Relaxed structures from a DFT study of these cases:
- a regular Ge-Ge bond with added H near the interface of GeO2 on Ge(001)
- a regular Ge-Ge bond near the interface of GeO2 on Ge(001)

They can include metastable forms and reference structures, such as a clean host or a free molecule. Learned potentials proposed many of the starting structures, and made any amorphous part.

A periodic cell (Ge124H7O63, charge -1), relaxed in r2SCAN:
194
Lattice="11.3532 0 0 0 11.3532 0 0.4811 -0.3806 28.5721" pbc="T T T"
H 4.427 9.213 0.043
O 5.036 4.825 0.074
O 5.865 0.513 0.588
O 8.595 8.229 0.749
O 3.172 2.83 0.8
H 11.18 5.464 1.068
Ge 2.049 7.449 1.235
Ge 9.793 9.471 1.247
Ge 7.236 1.373 1.327
Ge 1.975 1.66 1.425
Ge 4.295 4.034 1.477
Ge 10.205 4.388 1.534
Ge 3.886 9.168 1.454
Ge 7.461 7.122 1.625
Ge 0.208 8.398 2.61
Ge 8.641 11.186 2.612
Ge 0.189 2.761 2.739
Ge 2.954 5.645 2.7
Ge 3.067 11.184 2.666
Ge 5.914 2.792 2.809
Ge 5.748 8.362 2.834
Ge 8.741 5.61 3.007
Ge 4.489 1.262 4.128
Ge 10.082 1.267 4.057
Ge 1.529 9.885 4.1
Ge 7.204 9.871 4.131
Ge 1.564 4.214 4.158
Ge 4.4 6.912 4.238
Ge 10.221 7.064 4.23
Ge 7.257 4.176 4.284
Ge 3.021 2.735 5.497
Ge 2.959 8.429 5.532
Ge 8.681 8.472 5.533
Ge 0.119 11.258 5.546
Ge 8.708 2.694 5.558
Ge 0.203 5.596 5.643
Ge 5.86 11.263 5.617
Ge 5.808 5.549 5.674
Ge 1.563 1.341 6.919
Ge 7.281 1.323 7.016
Ge 4.388 4.113 7.027
Ge 10.096 4.149 6.981
Ge 1.601 7.022 7.03
Ge 7.264 7.037 6.96
Ge 4.395 9.831 6.966
Ge 10.066 9.864 7.003
Ge 2.967 -0.082 8.342
Ge 8.669 -0.086 8.449
Ge 0.169 2.738 8.384
Ge 5.839 2.726 8.417
Ge 2.998 5.579 8.434
Ge 8.655 5.592 8.356
Ge 5.826 8.423 8.387
Ge 11.486 8.425 8.404
Ge 4.374 1.315 9.786
Ge 10.107 1.343 9.834
Ge 1.556 4.155 9.827
Ge 7.243 4.2 9.79
Ge 4.432 7.003 9.834
Ge 10.047 6.996 9.803
Ge 7.219 9.839 9.831
Ge 1.573 9.853 9.782
Ge 5.749 -0.109 11.206
Ge 11.527 -0.108 11.219
Ge 2.999 2.746 11.231
Ge 8.678 2.815 11.192
Ge 11.461 5.574 11.205
Ge 2.994 8.448 11.208
Ge 8.628 8.404 11.241
Ge 5.827 5.569 11.254
Ge 7.172 1.398 12.485
Ge 1.601 1.299 12.634
Ge 1.551 7.002 12.559
Ge 10.096 9.82 12.611
Ge 4.394 4.167 12.686
Ge 10.068 4.198 12.687
Ge 7.2 6.995 12.691
Ge 4.365 9.854 12.702
Ge 8.597 -0.011 13.802
Ge 11.531 2.714 13.999
Ge 2.917 5.62 14.026
Ge 11.535 8.372 14.031
Ge 5.827 2.709 14.06
Ge 8.645 5.632 14.129
Ge 5.743 8.401 14.115
Ge 2.962 -0.08 14.166
Ge 10.007 1.301 15.268
Ge 7.302 9.903 15.256
Ge 1.56 4.141 15.429
Ge 7.205 4.16 15.486
Ge 10.133 7.021 15.545
Ge 1.46 9.846 15.544
Ge 4.484 1.269 15.576
Ge 4.154 7.091 15.569
Ge 9.16 9.047 16.56
Ge 10.892 10.86 16.624
Ge 8.902 2.897 16.736
Ge 5.545 5.462 16.703
Ge 5.992 -0.206 16.846
Ge 3.261 3.024 16.822
Ge 11.301 5.3 16.858
Ge 2.8 8.581 17.205
O 10.062 4.111 17.273
O 4.367 4.309 17.388
H 6.843 0.678 17.753
O 6.47 6.329 17.948
H 11.166 0.057 18.008
O 8.291 8.92 18.112
O 8.593 1.91 18.15
O 2.404 2.405 18.241
H 0.545 5.722 18.188
Ge 4.671 9.703 18.309
O 1.829 7.875 18.568
O 3.975 11.019 19.254
O 10.504 7.647 19.387
O 7.214 3.55 19.549
Ge 6.261 7.039 19.538
O 5.353 8.536 19.465
Ge 8.967 8.457 19.662
Ge 0.702 8.365 19.833
O 0.502 10.103 19.823
O 10.288 1.187 19.942
Ge 8.773 2.422 19.853
Ge 2.717 2.775 19.934
O 4.344 3.349 19.947
O 9.852 3.783 20.184
O 7.803 7.346 20.312
O 1.469 3.882 20.434
Ge 5.846 4.097 20.451
O 5.515 5.825 20.548
Ge 10.523 10.991 20.634
O 9.151 9.872 20.651
Ge 3.933 0.161 20.924
O 2.644 1.345 20.956
Ge 11.245 3.808 21.213
O 8.111 1.588 21.278
O 5.521 0.68 21.405
O 1.158 7.782 21.425
O 3.531 10.109 21.871
O 11.047 5.37 21.959
Ge 6.606 1.866 22.107
O 6.051 3.521 22.103
O 11.033 11.044 22.3
O 11.21 2.677 22.518
O 5.697 8.273 22.528
Ge 0.47 6.735 22.66
Ge 4.475 9.407 23.149
Ge 11.256 1.115 23.251
O 3.542 2.8 23.629
O 10.485 7.489 23.558
O 1.78 6.234 23.723
O 7.761 6.341 23.713
O 6.844 1.577 23.799
Ge 6.173 7.098 23.766
H 4.096 3.539 23.913
O 1.474 0.928 24.002
O 4.741 6.059 23.986
O 3.309 8.56 24.139
O 5.089 10.711 24.138
O 10.024 1.166 24.48
Ge 3.226 6.857 24.494
Ge 6.579 0.091 24.631
Ge 9.31 6.667 24.575
O 8.032 10.463 24.615
Ge 2.305 2.266 24.728
O 1.203 3.595 25.021
O 10.113 5.191 25.091
O 6.138 8.221 25.125
Ge 9.432 -0.163 25.449
O 10.63 9.908 25.474
Ge 11.304 4.284 26.002
O 8.833 7.623 25.992
O 3.057 1.587 26.167
O 3.094 6.559 26.22
O 6.396 0.641 26.294
Ge 7.184 7.995 26.488
O 1.833 10.184 26.484
H 9.089 0.339 26.825
O 10.452 2.986 26.826
O 0.542 7.743 26.778
Ge 11.631 9.46 26.811
Ge 2.752 0.162 27.109
O 6.449 6.597 27.231
O 0.801 5.143 27.288
Ge 1.764 6.621 27.379
O 6.992 9.431 27.475
O 8.168 4.369 27.627
O 4.246 10.727 27.577
Ge 5.986 10.892 27.562
Ge 9.404 3.256 28.211
O 10.863 9.879 28.344
Ge 6.979 5.411 28.406
O 1.793 0.636 28.502
O 8.626 1.704 28.556

A periodic cell (Ge124H7O63, charge -1), relaxed in r2SCAN:
194
Lattice="11.3532 0 0 0 11.3532 0 0.4811 -0.3806 28.5721" pbc="T T T"
O 5.003 4.825 0.112
H 4.348 9.28 0.056
O 5.803 0.539 0.57
O 3.156 2.82 0.824
O 8.579 8.234 0.783
H 11.142 5.423 1.014
Ge 7.211 1.359 1.304
Ge 2.034 7.433 1.282
Ge 9.762 9.475 1.317
Ge 1.967 1.647 1.461
Ge 4.276 4.022 1.517
Ge 10.179 4.356 1.527
Ge 3.861 9.168 1.483
Ge 7.449 7.116 1.649
Ge 2.94 5.63 2.749
Ge 0.195 8.392 2.655
Ge 3.053 11.173 2.712
Ge 8.601 11.188 2.653
Ge 0.173 2.75 2.761
Ge 5.913 2.778 2.826
Ge 5.731 8.354 2.853
Ge 8.735 5.593 3.016
Ge 10.066 1.263 4.092
Ge 4.488 1.249 4.162
Ge 1.545 4.197 4.197
Ge 1.521 9.874 4.15
Ge 7.181 9.856 4.17
Ge 7.256 4.164 4.311
Ge 4.394 6.907 4.276
Ge 10.21 7.04 4.262
Ge 3.015 2.72 5.532
Ge 8.702 2.688 5.604
Ge 2.957 8.418 5.583
Ge 8.668 8.45 5.566
Ge 0.11 11.254 5.588
Ge 5.81 5.541 5.71
Ge 0.192 5.58 5.688
Ge 5.85 11.249 5.664
Ge 1.564 1.332 6.974
Ge 10.094 4.136 7.038
Ge 7.265 7.021 7.018
Ge 4.395 9.817 7.023
Ge 10.06 9.843 7.031
Ge 7.282 1.305 7.06
Ge 4.389 4.098 7.06
Ge 1.599 7.002 7.075
Ge 2.972 -0.096 8.404
Ge 0.173 2.733 8.449
Ge 8.66 5.576 8.425
Ge 11.479 8.408 8.437
Ge 8.676 -0.11 8.486
Ge 5.837 2.709 8.458
Ge 3.003 5.556 8.478
Ge 5.834 8.414 8.451
Ge 7.246 4.163 9.846
Ge 1.564 9.829 9.821
Ge 4.39 1.301 9.851
Ge 10.116 1.308 9.881
Ge 1.57 4.148 9.901
Ge 4.437 6.976 9.882
Ge 10.064 6.987 9.866
Ge 7.242 9.83 9.896
Ge 8.679 2.759 11.245
Ge 2.98 8.418 11.238
Ge 5.779 -0.114 11.28
Ge 11.541 -0.131 11.278
Ge 3.002 2.714 11.305
Ge 5.838 5.543 11.304
Ge 11.484 5.581 11.288
Ge 8.654 8.396 11.31
Ge 7.2 1.372 12.618
Ge 1.62 1.25 12.723
Ge 4.402 4.148 12.746
Ge 10.085 4.144 12.707
Ge 1.558 7.029 12.675
Ge 7.227 6.964 12.733
Ge 4.344 9.832 12.704
Ge 10.122 9.812 12.697
Ge 8.668 -0.025 13.941
Ge 11.528 2.668 14.061
Ge 2.944 5.601 14.1
Ge 8.693 5.574 14.142
Ge 5.717 8.38 14.085
Ge 5.837 2.732 14.167
Ge 0.257 8.473 14.175
Ge 2.98 -0.159 14.251
Ge 7.266 9.849 15.249
Ge 10.141 1.205 15.446
Ge 1.596 4.08 15.47
Ge 10.239 6.955 15.507
Ge 4.501 1.225 15.63
Ge 7.246 4.182 15.586
Ge 4.25 7.04 15.616
Ge 1.48 9.935 15.813
Ge 8.433 8.189 16.516
H 7.368 7.08 16.638
Ge 8.943 2.866 16.747
Ge 3.284 2.972 16.89
Ge 11.34 5.242 16.874
Ge 5.581 5.46 16.919
Ge 10.675 10.658 16.911
Ge 6.014 11.092 16.883
Ge 2.905 8.435 17.243
O 10.004 4.163 17.299
O 4.475 4.168 17.438
H 6.918 0.593 17.768
O 8.397 8.936 18.148
H 0.573 5.602 18.22
O 8.431 2.155 18.304
O 10.921 0.316 18.427
O 2.488 2.515 18.417
O 5.978 6.324 18.432
Ge 4.68 9.703 18.39
O 2.065 7.422 18.533
O 3.965 -0.251 19.234
O 10.636 7.492 19.32
O 6.891 4.001 19.633
Ge 9.185 8.454 19.621
O 5.486 8.792 19.71
O 1.111 9.718 19.671
Ge 8.336 3.006 19.813
Ge 0.928 7.986 19.75
Ge 6.3 7.255 19.873
Ge 11.125 10.828 19.921
Ge 2.714 3.021 20.069
O 9.814 3.874 20.115
O 3.976 4.221 20.223
O 7.963 7.494 20.418
O 9.724 9.891 20.475
O 1.282 3.842 20.626
Ge 5.609 4.443 20.758
Ge 4.027 0.238 20.893
O 11.657 0.657 21.063
O 3.014 1.636 21.088
O 8.105 1.904 21.153
O 5.755 6.149 21.158
O 5.68 0.621 21.34
Ge 11.05 3.86 21.339
O 1.223 7.539 21.424
O 3.499 10.269 21.897
Ge 6.628 1.877 22.089
O 10.849 5.388 22.124
O 5.897 3.467 22.184
O 10.75 2.715 22.619
O 5.676 8.438 22.555
Ge 11.295 1.063 22.709
Ge 0.397 6.724 22.744
Ge 4.415 9.518 23.171
O 10.08 -0.025 23.275
O 10.42 7.566 23.575
O 7.032 1.497 23.731
O 3.435 2.848 23.659
O 7.689 6.4 23.664
Ge 6.09 7.147 23.699
O 1.317 0.968 23.788
O 4.632 6.134 23.916
O 1.669 6.279 23.869
H 3.922 3.596 24.025
O 3.212 8.638 24.085
O 5.022 10.822 24.17
Ge 3.162 6.947 24.52
Ge 6.57 0.09 24.642
Ge 2.125 2.261 24.641
Ge 9.22 6.722 24.566
O 7.921 10.328 24.627
Ge 9.518 -0.3 24.912
O 1.015 3.582 24.896
O 10.032 5.255 25.091
O 6.002 8.188 25.13
O 10.463 9.757 25.578
H 9.482 0.947 25.77
Ge 11.232 4.331 25.972
O 8.71 7.614 25.998
O 2.814 1.575 26.096
O 6.425 0.675 26.288
O 3.076 6.704 26.255
Ge 7.063 7.991 26.486
O 1.686 10.232 26.457
O 10.378 3.018 26.778
O 0.47 7.749 26.924
Ge 11.533 9.463 26.898
Ge 2.655 0.169 27.099
O 0.836 5.127 27.214
O 6.373 6.593 27.268
Ge 1.744 6.634 27.421
O 6.883 9.434 27.462
O 4.192 10.769 27.466
Ge 5.934 10.926 27.542
O 8.113 4.35 27.647
Ge 9.356 3.228 28.203
Ge 6.943 5.413 28.434
O 10.814 9.934 28.428
O 1.772 0.626 28.537
O 8.604 1.652 28.506

A periodic cell (Ge124H7O63, charge -1), relaxed in r2SCAN:
194
Lattice="11.3532 0 0 0 11.3532 0 0.4811 -0.3806 28.5721" pbc="T T T"
O 4.98 4.835 0.107
H 4.316 9.294 0.053
O 5.788 0.547 0.556
O 3.144 2.82 0.818
O 8.565 8.227 0.776
H 11.12 5.422 1.003
Ge 7.199 1.358 1.3
Ge 2.017 7.431 1.288
Ge 9.751 9.465 1.316
Ge 1.952 1.644 1.442
Ge 4.262 4.023 1.513
Ge 10.159 4.356 1.528
Ge 3.841 9.168 1.483
Ge 7.43 7.113 1.642
Ge 8.583 11.179 2.649
Ge 0.173 8.381 2.661
Ge 3.026 11.169 2.71
Ge 0.154 2.741 2.751
Ge 5.895 2.773 2.823
Ge 2.922 5.623 2.751
Ge 5.711 8.349 2.85
Ge 8.71 5.589 3.016
Ge 10.047 1.254 4.09
Ge 4.464 1.244 4.158
Ge 1.524 4.185 4.194
Ge 7.16 9.848 4.17
Ge 1.497 9.867 4.154
Ge 7.234 4.156 4.313
Ge 4.375 6.9 4.277
Ge 10.186 7.031 4.266
Ge 2.989 2.707 5.534
Ge 8.679 2.676 5.605
Ge 2.934 8.408 5.586
Ge 8.642 8.437 5.569
Ge 11.44 11.244 5.595
Ge 5.786 5.531 5.714
Ge 0.167 5.565 5.686
Ge 5.823 11.239 5.66
Ge 1.545 1.316 6.985
Ge 10.072 4.12 7.04
Ge 7.241 7.007 7.028
Ge 4.372 9.807 7.026
Ge 10.028 9.831 7.034
Ge 7.252 1.294 7.061
Ge 4.361 4.085 7.061
Ge 1.571 6.988 7.074
Ge 2.955 -0.111 8.419
Ge 8.636 5.553 8.43
Ge 11.453 8.396 8.439
Ge 0.145 2.713 8.454
Ge 5.806 2.695 8.464
Ge 2.97 5.539 8.479
Ge 5.803 8.401 8.457
Ge 8.638 11.227 8.492
Ge 1.538 9.812 9.829
Ge 4.375 1.285 9.875
Ge 10.079 1.29 9.884
Ge 1.544 4.124 9.906
Ge 7.218 4.14 9.855
Ge 4.4 6.961 9.88
Ge 10.037 6.971 9.866
Ge 7.202 9.817 9.914
Ge 11.501 -0.151 11.275
Ge 5.766 -0.118 11.329
Ge 2.977 2.695 11.319
Ge 8.635 2.72 11.263
Ge 5.805 5.531 11.292
Ge 11.461 5.567 11.284
Ge 2.943 8.394 11.251
Ge 8.622 8.376 11.314
Ge 1.568 1.232 12.722
Ge 7.211 1.329 12.707
Ge 4.397 4.128 12.742
Ge 10.039 4.139 12.685
Ge 1.528 6.999 12.69
Ge 7.174 6.953 12.73
Ge 4.308 9.809 12.725
Ge 10.097 9.786 12.701
Ge 8.663 -0.122 14.038
Ge 11.478 2.678 14.035
Ge 2.932 5.578 14.087
Ge 8.638 5.56 14.121
Ge 5.714 8.39 14.115
Ge 5.805 2.71 14.195
Ge 11.493 8.378 14.177
Ge 2.903 11.15 14.257
Ge 1.544 4.098 15.439
Ge 7.307 9.728 15.387
Ge 10.148 1.2 15.463
Ge 4.417 1.206 15.612
Ge 7.228 4.179 15.601
Ge 4.23 7.028 15.601
Ge 10.018 6.999 15.554
Ge 1.386 9.81 15.785
Ge 5.988 -0.225 16.83
Ge 8.952 2.88 16.754
Ge 11.281 5.305 16.788
Ge 3.215 2.972 16.87
Ge 5.55 5.454 16.907
Ge 8.135 7.952 16.851
Ge 0.57 0.477 17.04
Ge 2.907 8.416 17.248
O 10.086 4.103 17.325
O 4.488 4.099 17.35
H 6.846 0.668 17.728
H 0.594 5.706 18.09
O 9.017 9.129 18.079
H 9.883 10.475 18.098
O 8.511 2.153 18.336
O 10.547 -0.18 18.412
O 2.473 2.598 18.45
Ge 4.671 9.755 18.35
O 5.702 6.19 18.531
O 2.169 7.433 18.634
O 3.93 -0.243 19.245
O 10.756 7.373 19.512
O 6.92 4.02 19.611
Ge 9.307 8.367 19.627
O 5.571 8.837 19.621
Ge 8.367 3.04 19.82
Ge 6.267 7.249 19.791
O 1.113 9.712 19.768
Ge 1.035 7.953 19.855
Ge 2.735 3.084 20.093
O 9.813 3.957 20.141
Ge 11.055 10.684 20.075
O 4.001 4.272 20.237
O 7.985 7.394 20.159
O 1.308 3.901 20.674
Ge 5.646 4.503 20.732
O 9.735 9.717 20.696
Ge 4.027 0.278 20.892
O 11.522 0.737 20.941
O 2.989 1.663 21.082
O 8.126 1.934 21.159
O 5.821 6.203 21.169
O 5.679 0.688 21.312
Ge 11.061 3.936 21.348
O 1.356 7.561 21.536
O 3.518 10.303 21.901
Ge 6.636 1.93 22.08
O 5.933 3.528 22.165
O 10.884 5.445 22.168
O 5.698 8.477 22.539
O 10.741 2.755 22.595
Ge 11.314 1.121 22.652
Ge 0.462 6.749 22.817
O 10.169 -0.029 23.239
Ge 4.435 9.546 23.171
O 1.393 1.013 23.646
O 3.454 2.927 23.644
O 7.741 6.457 23.636
O 10.483 7.601 23.632
O 7.027 1.545 23.725
Ge 6.13 7.182 23.674
O 4.678 6.164 23.923
O 1.714 6.275 23.952
H 3.951 3.648 24.05
O 3.242 8.657 24.09
O 5.046 10.855 24.159
Ge 6.595 0.123 24.627
Ge 2.147 2.281 24.593
Ge 9.254 6.748 24.581
Ge 3.217 6.972 24.555
O 7.957 10.377 24.568
Ge 9.555 -0.269 24.871
O 0.974 3.538 24.872
O 10.044 5.266 25.097
O 6.045 8.221 25.11
O 10.445 9.782 25.592
H 9.531 1.005 25.69
O 2.826 1.558 26.032
Ge 11.242 4.332 25.971
O 8.726 7.619 26.018
O 6.461 0.679 26.283
O 3.131 6.75 26.293
O 1.679 10.242 26.428
Ge 7.073 7.994 26.487
O 10.377 3.033 26.787
O 0.485 7.75 26.889
Ge 11.536 9.463 26.891
Ge 2.661 0.172 27.065
O 0.886 5.122 27.183
O 6.368 6.591 27.246
Ge 1.761 6.647 27.419
O 4.2 10.77 27.419
O 6.888 9.436 27.461
Ge 5.94 10.93 27.526
O 8.089 4.341 27.64
Ge 9.341 3.231 28.204
Ge 6.926 5.414 28.424
O 10.835 9.915 28.433
O 1.779 0.643 28.498
O 8.599 1.649 28.505

A periodic cell (Ge124H7O63, charge -1), relaxed in r2SCAN:
194
Lattice="11.3532 0 0 0 11.3532 0 0.4811 -0.3806 28.5721" pbc="T T T"
O 4.996 4.817 0.112
H 4.337 9.291 0.057
O 5.816 0.498 0.554
O 3.149 2.811 0.83
O 8.575 8.234 0.78
H 11.138 5.413 1.01
Ge 7.207 1.346 1.29
Ge 2.031 7.427 1.274
Ge 9.762 9.471 1.317
Ge 1.96 1.639 1.469
Ge 4.27 4.015 1.518
Ge 10.169 4.348 1.521
Ge 3.853 9.168 1.483
Ge 7.438 7.114 1.631
Ge 2.934 5.625 2.747
Ge 0.189 8.381 2.652
Ge 3.042 11.166 2.721
Ge 8.597 11.183 2.652
Ge 0.162 2.745 2.761
Ge 5.906 2.763 2.819
Ge 5.723 8.349 2.848
Ge 8.72 5.587 3.005
Ge 10.058 1.256 4.095
Ge 4.48 1.243 4.164
Ge 1.536 4.192 4.195
Ge 1.51 9.864 4.155
Ge 7.171 9.85 4.167
Ge 7.246 4.155 4.305
Ge 4.387 6.902 4.274
Ge 10.197 7.031 4.256
Ge 3.004 2.713 5.532
Ge 8.691 2.681 5.605
Ge 2.948 8.409 5.586
Ge 8.655 8.44 5.562
Ge 0.099 11.245 5.595
Ge 5.801 5.533 5.708
Ge 0.179 5.573 5.686
Ge 5.84 11.24 5.665
Ge 1.556 1.325 6.979
Ge 10.084 4.127 7.04
Ge 7.256 7.011 7.023
Ge 4.385 9.81 7.027
Ge 10.039 9.833 7.031
Ge 7.268 1.298 7.062
Ge 4.377 4.093 7.06
Ge 1.584 6.995 7.075
Ge 2.962 -0.104 8.41
Ge 8.65 5.561 8.431
Ge 11.461 8.4 8.437
Ge 0.161 2.723 8.454
Ge 5.824 2.704 8.459
Ge 2.989 5.551 8.479
Ge 5.82 8.405 8.455
Ge 8.659 11.235 8.491
Ge 1.543 9.821 9.819
Ge 4.38 1.298 9.857
Ge 10.1 1.298 9.885
Ge 1.558 4.143 9.906
Ge 7.234 4.149 9.854
Ge 4.42 6.969 9.886
Ge 10.052 6.975 9.873
Ge 7.223 9.823 9.906
Ge 2.946 8.406 11.238
Ge 5.769 -0.108 11.294
Ge 11.52 -0.144 11.281
Ge 2.996 2.717 11.312
Ge 8.663 2.738 11.26
Ge 5.825 5.534 11.3
Ge 11.48 5.577 11.301
Ge 8.635 8.38 11.317
Ge 1.59 1.256 12.715
Ge 7.199 1.351 12.659
Ge 10.061 4.147 12.707
Ge 1.55 7.018 12.704
Ge 7.196 6.954 12.738
Ge 4.312 9.83 12.689
Ge 10.114 9.792 12.703
Ge 4.404 4.143 12.755
Ge 8.613 -0.126 13.976
Ge 11.529 2.698 14.059
Ge 2.949 5.593 14.118
Ge 8.69 5.591 14.147
Ge 5.69 8.398 14.067
Ge 2.988 -0.118 14.233
Ge 5.835 2.733 14.188
Ge 11.523 8.401 14.202
Ge 7.295 9.69 15.33
Ge 10.04 1.276 15.366
Ge 1.582 4.106 15.495
Ge 7.23 4.222 15.597
Ge 4.269 7.046 15.617
Ge 10.076 7.015 15.623
Ge 4.503 1.23 15.65
Ge 1.577 9.823 15.716
Ge 7.997 7.801 16.73
Ge 8.899 2.893 16.768
Ge 11.085 11.009 16.792
Ge 6.032 11.067 16.845
Ge 3.304 3.013 16.897
Ge 11.296 5.283 16.855
Ge 5.638 5.543 16.967
H 10.077 9.874 16.98
O 10.048 4.105 17.306
Ge 2.94 8.41 17.275
O 4.529 4.192 17.378
H 6.915 0.581 17.741
O 8.429 8.99 18.08
H 0.552 5.6 18.205
O 8.446 2.139 18.323
O 11.175 0.464 18.396
O 2.541 2.57 18.445
Ge 4.68 9.752 18.399
O 2.058 7.394 18.524
O 5.838 6.254 18.61
O 3.963 -0.209 19.247
O 10.62 7.535 19.323
Ge 9.19 8.55 19.566
O 1.147 9.709 19.579
O 7.018 4.073 19.665
Ge 0.922 7.984 19.733
O 5.482 8.836 19.719
Ge 8.412 3.007 19.831
Ge 6.308 7.314 19.932
Ge 11.229 10.882 19.861
Ge 2.801 3.087 20.088
O 9.935 3.806 20.082
O 4.069 4.286 20.198
O 9.763 10.023 20.347
O 7.981 7.602 20.41
O 1.385 3.909 20.686
Ge 5.698 4.499 20.753
Ge 4.068 0.278 20.907
O 0.431 0.64 21.06
O 3.108 1.71 21.114
O 8.156 1.921 21.177
O 5.733 0.627 21.339
Ge 11.129 3.858 21.344
O 5.861 6.19 21.256
O 1.206 7.574 21.416
O 3.516 10.319 21.91
Ge 6.663 1.898 22.09
O 10.858 5.384 22.113
O 5.935 3.486 22.165
O 5.668 8.459 22.513
O 10.819 2.694 22.603
Ge 11.379 1.047 22.699
Ge 0.387 6.737 22.729
Ge 4.428 9.536 23.171
O 10.172 -0.059 23.251
O 7.689 6.376 23.613
Ge 6.081 7.114 23.602
O 10.401 7.568 23.551
O 7.044 1.527 23.74
O 3.482 2.891 23.705
O 1.393 0.978 23.787
O 4.606 6.127 23.857
O 1.659 6.303 23.858
H 3.919 3.681 24.047
O 3.218 8.652 24.07
O 5.047 10.826 24.181
Ge 9.204 6.707 24.533
Ge 3.163 6.958 24.497
Ge 6.596 0.105 24.634
O 7.948 10.348 24.572
Ge 2.158 2.289 24.656
Ge 9.549 -0.299 24.874
O 1.018 3.589 24.888
O 10.032 5.25 25.063
O 5.995 8.143 25.056
O 10.435 9.746 25.595
H 9.518 0.966 25.706
Ge 11.228 4.337 25.959
O 8.685 7.587 25.967
O 2.817 1.609 26.127
O 3.081 6.701 26.231
O 6.456 0.667 26.288
Ge 7.029 7.957 26.43
O 1.665 10.272 26.429
O 10.376 3.024 26.769
O 0.489 7.765 26.914
Ge 11.534 9.475 26.896
Ge 2.654 0.181 27.098
O 0.827 5.138 27.202
O 6.344 6.569 27.236
Ge 1.752 6.637 27.403
O 6.848 9.4 27.406
O 4.19 10.768 27.441
Ge 5.934 10.908 27.519
O 8.104 4.345 27.639
Ge 9.35 3.224 28.193
Ge 6.93 5.41 28.414
O 10.825 9.932 28.435
O 1.774 0.607 28.547
O 8.601 1.647 28.497
